Relaxed structures from a DFT study of these cases:
- an N vacancy with added H near the interface of Al2SiO5 on GaN(0001)
- an N vacancy near the interface of Al2SiO5 on GaN(0001)

They can include metastable forms and reference structures, such as a clean host or a free molecule. Learned potentials proposed many of the starting structures, and made any amorphous part.

A periodic cell (Al30Ga75H5N74O76Si15), relaxed in HSE06:
275
Lattice="11.4785 0 0 -0.4415 11.47 0 0.5053 -0.5656 23.5528" pbc="T T T"
N 3.578 0.931 0.033
N 0.987 10.147 0.045
N 0.456 1.67 0.056
N 2.684 3.972 0.092
N 8.058 5.561 0.084
N 10.271 7.856 0.074
N 7.223 8.609 0.067
N 9.367 10.878 0.084
Ga 8.45 0.736 0.506
Ga 5.372 1.503 0.503
Ga 7.556 3.74 0.549
Ga 10.671 3.012 0.639
Ga 4.496 4.526 0.586
Ga 1.406 5.307 0.63
Ga 9.859 6.013 0.614
Ga 6.679 6.83 0.641
Ga 3.627 7.545 0.55
Ga 5.836 9.84 0.581
Ga 2.807 10.565 0.602
Ga 2.232 2.198 0.687
Ga 0.575 8.343 0.662
Ga 8.924 9.089 0.732
Ga -0.344 11.386 0.715
N 8.452 0.697 2.484
N 5.382 1.453 2.48
N 7.579 3.746 2.513
N 3.607 7.575 2.542
N 5.832 9.889 2.543
N 2.279 2.202 2.608
N 10.67 2.991 2.579
N 4.5 4.51 2.552
N 1.413 5.31 2.575
N 9.809 6.046 2.568
N 6.707 6.817 2.594
N 0.552 8.344 2.593
N 8.93 9.105 2.644
N 2.746 10.625 2.558
N -0.358 11.382 2.629
Ga 6.696 0.197 3.181
Ga 3.63 0.932 3.196
Ga 0.508 1.71 3.227
Ga 8.893 2.478 3.169
Ga 5.815 3.234 3.167
Ga 2.738 4.012 3.181
Ga 11.13 4.776 3.204
Ga 8.03 5.528 3.182
Ga 4.929 6.298 3.184
Ga 1.877 7.073 3.235
Ga 10.262 7.822 3.225
Ga 7.139 8.601 3.214
Ga 4.064 9.353 3.197
Ga 0.997 10.126 3.243
Ga 9.335 10.906 3.216
N 6.693 0.191 5.145
N 3.608 0.942 5.147
N 8.901 2.474 5.12
N 5.81 3.23 5.124
N 2.732 4.013 5.128
N 11.132 4.77 5.146
N 8.031 5.522 5.138
N 4.927 6.303 5.142
N 0.507 1.707 5.159
N 1.868 7.078 5.177
N 10.258 7.831 5.167
N 7.14 8.6 5.166
N 4.054 9.372 5.164
N 0.985 10.135 5.192
N 9.343 10.898 5.154
Ga 11.552 -0.074 5.796
Ga 8.463 0.7 5.778
Ga 5.353 1.46 5.799
Ga 2.281 2.232 5.761
Ga 10.666 2.989 5.765
Ga 7.57 3.734 5.768
Ga 4.495 4.515 5.771
Ga 1.421 5.286 5.779
Ga 9.802 6.038 5.764
Ga 6.694 6.798 5.761
Ga 3.635 7.591 5.822
Ga 0.547 8.346 5.809
Ga 8.917 9.105 5.774
Ga 5.812 9.872 5.809
Ga 2.75 10.649 5.859
N 11.537 -0.082 7.75
N 8.476 0.696 7.721
N 2.234 2.265 7.683
N 10.664 2.994 7.71
N 7.562 3.716 7.723
N 4.493 4.51 7.723
N 1.421 5.306 7.722
N 9.812 6.033 7.705
N 6.696 6.782 7.709
N 8.935 9.092 7.723
N 5.321 1.45 7.751
N 3.647 7.603 7.775
N 0.558 8.356 7.756
N 5.821 9.862 7.772
N 2.738 10.666 7.848
Ga 6.694 0.211 8.328
Ga 0.494 1.713 8.34
Ga 11.147 4.765 8.333
Ga 8.037 5.51 8.294
Ga 10.27 7.812 8.336
Ga 7.171 8.555 8.315
Ga 8.919 2.477 8.357
Ga 5.784 3.219 8.389
Ga 2.726 4.024 8.361
Ga 4.932 6.279 8.399
Ga 1.889 7.073 8.386
Ga 0.956 10.146 8.392
Ga 9.328 10.873 8.386
Ga 3.529 1.033 8.524
Ga 4.054 9.373 8.52
N 6.777 0.194 10.245
N 8.075 5.484 10.218
N 0.504 1.682 10.304
N 8.971 2.489 10.319
N 5.779 3.15 10.347
N 2.728 3.997 10.324
N 11.184 4.75 10.282
N 1.925 7.053 10.321
N 10.331 7.763 10.273
N 7.263 8.471 10.263
N 4.955 6.203 10.351
N 0.819 10.127 10.383
N 9.299 10.842 10.365
N 4.21 9.268 10.487
Ga 2.402 2.085 10.664
H 1.747 10.404 10.698
Ga 7.577 3.738 10.85
Ga 9.83 5.997 10.828
Ga 6.065 9.812 10.771
Ga 8.474 0.731 10.937
Ga 10.738 3.005 10.946
Ga 1.45 5.284 10.948
Ga 6.731 6.71 10.863
Ga 0.587 8.272 10.933
Ga 11.439 -0.032 11
Ga 4.477 4.447 11.031
Ga 8.992 8.988 10.972
Ga 5.375 1.314 11.057
Ga 3.677 7.493 11.125
Ga 3.933 10.688 11.907
H 9.103 8.706 12.474
O 2.311 1.961 12.579
O 5.905 10.322 12.56
O 7.639 3.829 12.696
O 9.818 5.664 12.682
O 6.862 6.375 12.653
O 0.938 8.237 12.738
O 8.376 1.078 12.819
O 1.176 5.464 12.846
O 11.101 0.355 12.865
O 5.562 1.885 12.894
O 11.167 3.14 12.852
O 4.111 4.096 12.898
O 3.579 6.936 12.869
Al 0.7 1.74 13.421
O 3.436 9.753 13.367
Al 7.199 2.293 13.453
Al 11.153 4.81 13.478
Al 8.225 5.43 13.484
Al 3.886 2.149 13.557
Al 2.162 6.626 13.791
Al 9.524 0.168 13.861
O 8.08 10.095 13.95
Si 6.398 10.05 14.08
Al 6.33 6.974 14.249
Si 0.516 8.807 14.182
Si 4.237 4.699 14.418
O 3.535 0.699 14.466
O 10.454 8.851 14.473
O 8.109 7.01 14.601
O 5.95 8.594 14.553
O 1.268 10.189 14.555
Si 2.861 10.606 14.576
O 5.535 5.525 14.801
Al 8.783 8.623 14.811
O 8.779 4.483 14.864
O 1.141 7.517 15.047
O 0.9 1.705 15.1
O 7.244 2.34 15.134
O 4.029 3.173 15.107
O 2.94 5.475 15.107
O 6.385 -0.354 15.164
O 11.204 5.246 15.257
O 9.784 0.721 15.447
Si 9.78 4.764 16.02
O 3.515 10.266 16.064
Al 0.094 6.774 16.421
O 8.535 9.259 16.363
Al 1.087 0.873 16.543
Si 6.71 2.431 16.595
Al 5.588 -0.366 16.707
O 5.326 1.535 16.83
Al 3.659 2.451 16.773
O 10.109 3.381 16.851
O 9.706 6.125 16.945
Al 9.494 1.337 16.985
O 1.753 3.543 17.004
Al 2.762 5.074 16.969
O 0.79 10.658 16.993
O 6.618 3.889 17.218
O 2.712 1.046 17.289
O 11.172 8.203 17.349
O 1.458 6.224 17.42
O 7.795 1.605 17.562
Al 2.642 10.715 17.566
Al 11.695 3.262 17.724
O 4.025 3.936 17.727
O 3.879 6.648 17.711
O 6.696 6.782 17.738
Si 8.123 9.712 17.799
O 6.509 10.16 17.776
O 11.302 1.408 17.86
Si 0.38 9.448 18.005
O 9.372 -0.283 18.19
Al 8.422 6.741 18.211
O 2.002 9.089 18.285
O 4.216 10.907 18.34
Si 5.311 6.922 18.535
Al 2.401 7.352 18.471
Al 5.578 4.111 18.593
O 8.445 8.455 18.773
Al 10.732 0.158 19.242
O 11.301 4.119 19.177
O 11.183 10.178 19.241
O 8.821 5.326 19.263
O 4.979 8.332 19.283
Al 5.454 10.09 19.263
Al 7.532 1.739 19.414
O 9.151 2.563 19.48
O 6.186 2.829 19.637
O 5.373 5.605 19.555
Si 9.748 4.109 19.675
O 7.12 0.078 19.997
O 2.058 6.962 20.067
O 10.673 0.917 20.891
O 5.353 10.034 21.112
O 1.73 -0.368 21.3
O 1.406 2.577 21.313
O 10.109 3.837 21.302
O 2.313 4.735 21.325
O 9.381 7.314 21.314
O 7.644 1.994 21.352
O 4.594 2.629 21.414
O 6.342 7.503 21.365
O 2.924 9.058 21.375
O 8.036 9.843 21.368
Al 9.423 2.161 21.531
Si 6.221 2.947 21.524
O 6.674 4.489 21.505
Al 5.651 5.886 21.523
O 0.278 6.037 21.486
Si 2.405 6.363 21.512
O 4.039 6.692 21.514
O 0.231 8.651 21.468
Si 6.762 10.799 21.508
Al 0.451 4.244 21.585
Al 4.6 8.448 21.555
Al 7.918 8.132 21.728
Al 0.818 0.998 21.755
Al 3.037 3.215 21.802
Si 1.513 9.6 21.826
Si 10.866 7.326 21.873
H 4.036 0.36 22.568
H 8.52 5.011 22.619
H 9.869 10.232 22.621
N 7.175 -0.334 23.27
N 9.452 1.94 23.426
N 6.298 2.699 23.421
N 2.305 6.534 23.379
N 11.679 4.18 23.519
N 5.46 5.726 23.54
N 4.62 8.748 23.512

A periodic cell (Al30Ga75H5N74O76Si15, charge -1, net moment 1 μB), relaxed in HSE06:
275
Lattice="11.4785 0 0 -0.4415 11.47 0 0.5053 -0.5656 23.5528" pbc="T T T"
N 3.575 0.941 0.027
N 0.984 10.153 0.042
N 0.455 1.677 0.055
N 2.685 3.981 0.088
N 8.062 5.568 0.077
N 10.272 7.863 0.071
N 7.223 8.619 0.053
N 9.366 10.886 0.077
Ga 8.447 0.741 0.501
Ga 5.372 1.511 0.496
Ga 7.56 3.747 0.544
Ga 3.626 7.553 0.544
Ga 10.671 3.019 0.64
Ga 4.499 4.533 0.581
Ga 1.406 5.317 0.628
Ga 9.86 6.022 0.618
Ga 6.681 6.839 0.632
Ga 5.835 9.847 0.572
Ga 2.806 10.573 0.597
Ga 2.23 2.208 0.687
Ga 0.575 8.35 0.663
Ga 8.922 9.097 0.73
Ga -0.346 11.393 0.716
N 8.453 0.705 2.478
N 5.383 1.464 2.47
N 7.582 3.758 2.507
N 4.501 4.52 2.543
N 3.603 7.584 2.533
N 5.831 9.9 2.532
N 2.275 2.212 2.604
N 10.67 3 2.578
N 1.411 5.321 2.57
N 9.81 6.06 2.568
N 6.708 6.83 2.582
N 0.548 8.356 2.59
N 8.931 9.118 2.641
N 2.744 10.636 2.55
N -0.362 11.391 2.627
Ga 6.696 0.208 3.179
Ga 3.63 0.943 3.193
Ga 0.505 1.717 3.235
Ga 8.893 2.486 3.172
Ga 5.818 3.245 3.163
Ga 2.737 4.024 3.177
Ga 11.128 4.785 3.208
Ga 8.03 5.543 3.183
Ga 4.931 6.31 3.176
Ga 1.871 7.085 3.235
Ga 10.262 7.837 3.238
Ga 7.14 8.614 3.213
Ga 4.063 9.363 3.191
Ga 0.993 10.137 3.246
Ga 9.335 10.917 3.231
N 6.694 0.207 5.136
N 3.61 0.957 5.136
N 8.901 2.482 5.12
N 5.815 3.247 5.114
N 2.73 4.029 5.117
N 11.127 4.779 5.145
N 8.032 5.545 5.134
N 4.932 6.319 5.128
N 4.052 9.382 5.15
N 0.504 1.71 5.164
N 1.855 7.092 5.172
N 10.257 7.853 5.178
N 7.139 8.618 5.159
N 0.982 10.148 5.187
N 9.346 10.911 5.17
Ga 11.56 -0.071 5.834
Ga 8.459 0.71 5.799
Ga 5.355 1.478 5.801
Ga 2.28 2.246 5.76
Ga 10.666 2.996 5.777
Ga 7.577 3.754 5.764
Ga 4.495 4.532 5.761
Ga 1.416 5.298 5.781
Ga 9.804 6.056 5.773
Ga 6.694 6.822 5.77
Ga 3.627 7.597 5.804
Ga 0.547 8.371 5.839
Ga 8.909 9.12 5.801
Ga 5.809 9.89 5.804
Ga 2.744 10.663 5.856
N 8.466 0.703 7.742
N 5.324 1.485 7.742
N 2.23 2.284 7.669
N 10.663 2.998 7.717
N 7.582 3.751 7.708
N 4.491 4.533 7.701
N 1.411 5.315 7.717
N 9.818 6.059 7.707
N 6.695 6.82 7.715
N 3.631 7.594 7.745
N 8.914 9.111 7.748
N 11.556 -0.087 7.791
N 0.56 8.389 7.786
N 5.806 9.889 7.754
N 2.744 10.678 7.819
Ga 11.139 4.774 8.341
Ga 8.04 5.548 8.301
Ga 6.669 0.229 8.356
Ga 0.505 1.721 8.366
Ga 8.914 2.49 8.369
Ga 5.801 3.262 8.368
Ga 2.727 4.035 8.352
Ga 4.931 6.296 8.388
Ga 1.875 7.079 8.391
Ga 10.265 7.843 8.358
Ga 7.137 8.604 8.37
Ga 9.334 10.889 8.422
Ga 3.522 1.047 8.533
Ga 4.044 9.365 8.455
Ga 1.004 10.168 8.512
N 8.084 5.56 10.222
N 6.689 0.242 10.275
N 0.509 1.684 10.319
N 8.954 2.496 10.325
N 5.854 3.298 10.302
N 2.737 4.007 10.306
N 11.164 4.752 10.288
N 4.951 6.236 10.335
N 1.887 7.036 10.323
N 10.293 7.806 10.291
N 7.138 8.578 10.31
N 4.085 9.243 10.403
N 9.307 10.864 10.396
N 0.988 10.128 10.528
Ga 2.453 2.067 10.65
Ga 7.616 3.808 10.849
Ga 9.837 6.032 10.84
Ga 10.729 2.991 10.946
Ga 1.439 5.262 10.943
Ga 6.717 6.774 10.87
Ga 0.562 8.289 10.945
Ga 5.836 9.899 10.913
Ga 11.51 -0.066 11.017
Ga 8.435 0.725 10.955
Ga 5.375 1.501 10.987
Ga 4.485 4.478 11.007
Ga 8.91 9.026 10.991
Ga 3.648 7.459 11.1
Ga 2.83 10.369 11.377
H 3.962 0.355 11.486
H 9.043 8.674 12.482
O 2.307 2.016 12.569
O 6.009 10.396 12.622
O 7.651 3.845 12.7
O 9.819 5.681 12.693
O 6.857 6.394 12.655
O 8.423 1.095 12.835
O 1.182 5.424 12.848
O 0.926 8.134 12.766
O 11.136 0.352 12.88
O 5.596 1.873 12.859
O 11.141 3.138 12.855
O 4.148 4.106 12.872
O 3.578 6.922 12.855
O 3.308 9.778 13.099
Al 0.714 1.76 13.4
Al 7.219 2.291 13.437
Al 3.913 2.143 13.497
Al 11.145 4.804 13.475
Al 8.222 5.443 13.49
Al 2.149 6.622 13.764
Al 9.569 0.176 13.869
O 8.16 10.098 14.011
Si 6.467 10.074 14.093
Al 6.328 6.997 14.248
Si 0.539 8.776 14.196
O 3.563 0.682 14.383
Si 4.249 4.697 14.395
Si 2.889 10.587 14.401
O 10.485 8.777 14.526
O 1.279 10.179 14.502
O 8.105 7.004 14.615
O 5.978 8.623 14.576
O 5.531 5.541 14.8
Al 8.805 8.607 14.84
O 8.792 4.483 14.861
O 0.913 1.728 15.081
O 7.257 2.352 15.122
O 4.046 3.161 15.07
O 2.944 5.457 15.089
O 1.19 7.512 15.081
O 6.498 -0.333 15.204
O 11.212 5.245 15.261
O 9.842 0.709 15.468
O 3.548 10.234 15.915
Si 9.788 4.758 16.02
Al 0.109 6.762 16.417
O 8.575 9.203 16.413
Al 1.071 0.833 16.487
Si 6.713 2.419 16.579
Al 5.597 -0.38 16.659
Al 3.648 2.431 16.724
O 5.328 1.525 16.812
O 10.119 3.369 16.847
Al 2.774 5.053 16.938
O 0.773 10.612 16.929
Al 9.502 1.331 16.99
O 1.774 3.516 16.987
O 9.708 6.112 16.951
O 2.714 0.996 17.202
O 6.629 3.873 17.217
O 1.468 6.188 17.416
O 11.181 8.159 17.394
Al 2.649 10.661 17.418
O 7.8 1.595 17.554
Al 11.715 3.239 17.701
O 4.031 3.912 17.7
O 3.89 6.63 17.693
O 6.707 6.774 17.75
Si 8.137 9.689 17.83
O 6.529 10.132 17.793
O 11.32 1.39 17.851
Si 0.397 9.43 17.987
O 9.382 -0.297 18.212
Al 8.436 6.735 18.214
O 2.026 9.067 18.217
O 4.206 10.847 18.246
Al 2.408 7.33 18.447
Si 5.313 6.907 18.529
Al 5.573 4.096 18.576
O 8.452 8.437 18.818
Al 10.76 0.153 19.233
O 11.317 4.1 19.156
Al 5.433 10.071 19.229
O 11.233 10.186 19.225
O 8.837 5.317 19.265
O 4.964 8.313 19.28
Al 7.537 1.74 19.402
O 9.162 2.554 19.469
O 5.364 5.588 19.548
O 6.191 2.83 19.635
Si 9.767 4.097 19.658
O 7.096 0.094 19.99
O 2.06 6.968 20.051
O 10.686 0.914 20.885
O 5.342 10.03 21.085
O 1.738 -0.362 21.305
O 7.655 2.004 21.344
O 1.414 2.581 21.314
O 10.127 3.83 21.287
O 2.312 4.741 21.319
O 9.382 7.313 21.316
O 4.599 2.64 21.409
O 6.341 7.502 21.355
O 2.916 9.05 21.371
O 8.025 9.85 21.352
Al 9.432 2.158 21.522
Si 6.23 2.953 21.513
O 6.681 4.495 21.5
Al 5.65 5.886 21.514
O 0.283 6.044 21.481
Si 2.401 6.371 21.5
O 4.037 6.691 21.504
Al 4.596 8.445 21.541
O 0.225 8.659 21.465
Si 6.747 10.803 21.488
Al 0.456 4.248 21.587
Al 7.917 8.139 21.71
Al 0.824 1.003 21.755
Al 3.041 3.224 21.8
Si 1.511 9.604 21.825
Si 10.866 7.33 21.872
H 4.029 0.373 22.562
H 8.528 5.019 22.612
H 9.87 10.239 22.614
N 7.168 -0.329 23.254
N 9.455 1.945 23.419
N 6.302 2.706 23.412
N 2.303 6.543 23.371
N 11.679 4.188 23.517
N 5.461 5.733 23.531
N 4.618 8.755 23.498

A periodic cell (Al30Ga75H5N74O76Si15, charge -2), relaxed in HSE06:
275
Lattice="11.4785 0 0 -0.4415 11.47 0 0.5053 -0.5656 23.5528" pbc="T T T"
N 3.571 0.939 0.02
N 0.449 1.679 0.049
N 0.981 10.151 0.034
N 2.678 3.981 0.079
N 8.051 5.566 0.076
N 10.269 7.862 0.063
N 7.217 8.613 0.051
N 9.361 10.884 0.072
Ga 8.444 0.742 0.506
Ga 5.365 1.51 0.5
Ga 7.551 3.745 0.547
Ga 3.621 7.552 0.542
Ga 10.665 3.023 0.633
Ga 4.49 4.533 0.583
Ga 1.399 5.315 0.622
Ga 9.853 6.018 0.61
Ga 6.672 6.835 0.637
Ga 5.83 9.843 0.576
Ga 2.803 10.57 0.594
Ga 2.226 2.208 0.681
Ga 0.572 8.347 0.658
Ga 8.916 9.094 0.724
Ga -0.351 11.392 0.707
N 8.44 0.701 2.474
N 5.37 1.458 2.468
N 7.566 3.75 2.505
N 4.49 4.515 2.541
N 3.596 7.578 2.526
N 5.82 9.893 2.53
N 2.735 10.629 2.542
N 2.267 2.207 2.594
N 10.656 2.998 2.566
N 1.4 5.313 2.561
N 9.796 6.049 2.556
N 6.695 6.821 2.584
N 0.539 8.345 2.58
N 8.918 9.108 2.629
N -0.373 11.385 2.613
Ga 6.683 0.201 3.184
Ga 3.617 0.936 3.195
Ga 0.493 1.715 3.222
Ga 8.881 2.482 3.173
Ga 5.803 3.237 3.172
Ga 2.726 4.017 3.182
Ga 11.117 4.78 3.208
Ga 8.017 5.532 3.188
Ga 4.917 6.302 3.188
Ga 1.865 7.075 3.232
Ga 10.246 7.825 3.227
Ga 7.128 8.605 3.219
Ga 4.051 9.356 3.196
Ga 0.982 10.13 3.239
Ga 9.322 10.908 3.218
N 6.675 0.195 5.134
N 3.589 0.945 5.13
N 0.486 1.71 5.139
N 8.883 2.475 5.113
N 5.793 3.231 5.118
N 2.718 4.018 5.116
N 11.114 4.771 5.139
N 8.012 5.524 5.133
N 4.912 6.306 5.136
N 4.035 9.373 5.147
N 9.322 10.896 5.143
N 1.852 7.074 5.159
N 10.231 7.832 5.155
N 7.122 8.604 5.159
N 0.961 10.133 5.17
Ga 11.533 -0.072 5.804
Ga 8.447 0.698 5.792
Ga 5.331 1.46 5.814
Ga 2.259 2.233 5.759
Ga 10.65 2.986 5.777
Ga 7.552 3.734 5.781
Ga 4.479 4.517 5.783
Ga 1.405 5.286 5.788
Ga 9.784 6.041 5.778
Ga 6.678 6.805 5.776
Ga 3.614 7.594 5.824
Ga 0.525 8.343 5.809
Ga 8.898 9.109 5.798
Ga 5.79 9.877 5.816
Ga 2.72 10.65 5.863
N 11.51 -0.073 7.725
N 8.458 0.693 7.718
N 5.291 1.449 7.748
N 2.203 2.269 7.66
N 10.639 2.99 7.71
N 7.54 3.716 7.722
N 4.476 4.512 7.723
N 1.401 5.295 7.718
N 9.786 6.03 7.706
N 6.676 6.793 7.712
N 0.529 8.328 7.722
N 8.907 9.095 7.736
N 3.621 7.602 7.765
N 5.788 9.87 7.758
N 2.699 10.663 7.812
Ga 6.673 0.215 8.35
Ga 11.123 4.758 8.343
Ga 8.011 5.512 8.309
Ga 0.477 1.703 8.36
Ga 8.895 2.47 8.377
Ga 5.761 3.208 8.413
Ga 2.707 4.007 8.37
Ga 4.91 6.286 8.406
Ga 1.858 7.071 8.388
Ga 10.251 7.818 8.369
Ga 7.133 8.578 8.354
Ga 0.913 10.127 8.449
Ga 9.324 10.877 8.429
Ga 3.478 1.018 8.544
Ga 4.01 9.391 8.506
N 6.784 0.209 10.238
N 8.035 5.484 10.228
N 0.474 1.668 10.313
N 8.94 2.489 10.328
N 2.719 3.97 10.318
N 11.159 4.729 10.286
N 1.891 7.028 10.315
N 10.262 7.725 10.294
N 7.175 8.514 10.283
N 0.687 10.027 10.286
N 5.767 3.155 10.357
N 4.926 6.231 10.353
N 9.277 10.853 10.393
N 4.116 9.324 10.463
Ga 2.393 2.008 10.68
Ga 9.8 5.976 10.832
Ga 7.546 3.735 10.862
Ga 1.438 5.258 10.929
Ga 6.706 6.74 10.871
Ga 0.56 8.303 10.906
Ga 5.941 9.87 10.861
Ga 11.512 -0.116 10.983
Ga 8.461 0.71 10.968
Ga 10.713 2.974 10.951
Ga 4.465 4.451 11.009
Ga 8.94 9.004 10.977
Ga 5.364 1.252 11.105
Ga 3.631 7.531 11.11
Ga 3.381 10.807 11.611
H 2.364 -0.093 11.739
H 9.038 8.702 12.485
O 2.344 2.147 12.617
O 6.238 10.385 12.557
O 7.66 3.851 12.714
O 9.831 5.66 12.695
O 6.88 6.407 12.666
O 0.985 8.173 12.742
O 1.197 5.439 12.841
O 11.171 0.359 12.877
O 8.461 1.124 12.851
O 5.621 1.906 12.937
O 11.153 3.136 12.86
O 4.189 4.163 12.896
O 3.589 6.992 12.868
O 3.707 9.962 13.269
Al 0.752 1.764 13.398
Al 3.94 2.213 13.539
Al 7.253 2.301 13.467
Al 11.171 4.803 13.464
Al 8.238 5.449 13.487
Al 2.153 6.653 13.739
Al 9.622 0.207 13.87
Si 6.521 10.105 14.082
O 8.218 10.145 14.072
Si 0.609 8.823 14.168
Al 6.388 7.045 14.253
Si 4.286 4.768 14.409
O 3.55 0.799 14.516
O 10.556 8.895 14.51
O 1.437 10.167 14.486
Si 3.01 10.677 14.484
O 8.172 7.049 14.595
O 6.036 8.662 14.591
O 5.559 5.618 14.83
Al 8.879 8.649 14.83
O 8.756 4.528 14.905
O 0.922 1.747 15.089
O 4.109 3.236 15.103
O 2.958 5.494 15.091
O 1.195 7.528 15.061
O 6.507 -0.298 15.18
O 7.34 2.365 15.156
O 11.208 5.266 15.252
O 9.871 0.745 15.474
Si 9.791 4.797 16.027
O 3.617 10.309 16.007
Al 0.133 6.795 16.4
O 8.632 9.166 16.438
Al 1.124 0.904 16.515
Si 6.761 2.446 16.594
Al 5.659 -0.367 16.677
Al 3.737 2.428 16.707
O 5.383 1.542 16.82
O 10.113 3.413 16.876
Al 2.765 5.058 16.925
O 0.834 10.672 16.927
Al 9.528 1.374 16.983
O 1.731 3.569 16.994
O 9.738 6.149 16.966
O 6.641 3.895 17.234
O 2.75 1.065 17.274
O 1.485 6.224 17.409
O 11.227 8.207 17.369
Al 2.702 10.732 17.486
O 7.831 1.616 17.579
Al 11.702 3.283 17.736
O 4.028 3.917 17.706
O 3.909 6.656 17.699
O 6.726 6.801 17.754
Si 8.173 9.699 17.829
O 6.56 10.145 17.78
O 11.33 1.429 17.87
Si 0.441 9.477 17.964
O 9.403 -0.287 18.21
Al 8.453 6.767 18.213
O 2.063 9.109 18.229
O 4.261 10.911 18.306
Al 2.426 7.36 18.44
Si 5.33 6.925 18.529
Al 5.569 4.103 18.582
O 8.463 8.461 18.845
Al 10.775 0.174 19.226
O 11.316 4.121 19.212
Al 5.478 10.088 19.242
O 11.267 10.22 19.206
O 8.836 5.343 19.27
O 4.991 8.334 19.285
Al 7.541 1.746 19.415
O 9.157 2.579 19.499
O 5.378 5.601 19.546
O 6.188 2.829 19.636
Si 9.753 4.123 19.685
O 7.131 0.086 19.997
O 2.065 6.984 20.042
O 10.683 0.925 20.883
O 5.359 10.037 21.097
O 1.738 -0.355 21.304
O 1.41 2.584 21.304
O 10.103 3.855 21.313
O 2.313 4.745 21.301
O 9.383 7.312 21.314
O 7.645 2.001 21.352
O 4.591 2.64 21.404
O 6.342 7.502 21.355
O 2.921 9.065 21.363
O 8.037 9.849 21.372
Al 9.425 2.169 21.524
Si 6.221 2.952 21.518
O 6.675 4.494 21.498
Al 5.648 5.888 21.513
O 0.292 6.055 21.471
Si 2.398 6.375 21.489
O 4.035 6.697 21.495
Al 4.599 8.452 21.535
O 0.224 8.666 21.455
Si 6.762 10.804 21.504
Al 0.451 4.255 21.563
Al 7.918 8.135 21.712
Al 0.82 1.008 21.752
Al 3.035 3.228 21.793
Si 1.512 9.608 21.819
Si 10.868 7.335 21.867
H 4.028 0.37 22.555
H 8.513 5.014 22.612
H 9.857 10.241 22.609
N 7.168 -0.327 23.262
N 9.448 1.946 23.417
N 6.292 2.706 23.411
N 2.301 6.542 23.361
N 11.676 4.189 23.501
N 5.454 5.731 23.525
N 4.615 8.754 23.493
